First-principles data

* Al2SbAs in P-4m2, No. 115, Na interstitial defect (Na(i)), ordered phase of the alloy: DFT-HSE06 shortest Na–Al bond length, q = +1 2.77 angstrom